Computed values

ZnSiAs<sub>2</sub> (space group R3m), point defect Ga<sub>Zn</sub>, 1 of 7 replaced by PET-MAD-S 1.6 (machine-learned potential) → substitution energy E<sub>sub</sub> -0.1 eV
As<sub>2</sub>Se<sub>3</sub> (space group C2/m), freestanding sheet, 3L by PBE+D3(BJ) → EA 4.4 eV
titanium molybdenum selenide TiMoSe<sub>4</sub> (space group P-6m2), point defect S<sub>Se</sub> (next to 3 Mo), 1 of 16 replaced by PET-MAD-S 1.6 (machine-learned potential) (remark: doubtful: it includes the strain energy of another functional's geometry) → substitution energy E<sub>sub</sub> -0.3 eV
silver sulfide Ag<sub>2</sub>S (space group P4<sub>3</sub>2<sub>1</sub>2) by PBEsol → calculated E<sub>gap</sub> 0.0 eV; vs measured: Ag2S (α): band gap 1.0 eV (approximate)
(001)-oriented NaCl-type YAs surface, film thickness 11.7 Å by PBEsol → electron work function 4.1 eV
scandium indium aluminum nitride ScInAlN<sub>3</sub> (space group P3m1) by PW91 (remark: doubtful: it includes the strain energy of another functional's geometry) → E<sub>f</sub> -1.1 eV per atom
WMoSTe3 (space group P3m1), Ta substituting for Mo, 1 in 4 by rev-vdW-DF2 (remark: doubtful) → substitution energy E<sub>sub</sub> -0.7 eV
Hf<sub>3</sub>Si<sub>3</sub>N<sub>8</sub> (space group R3) by PBEsol → volume per atom 11 Å3/atom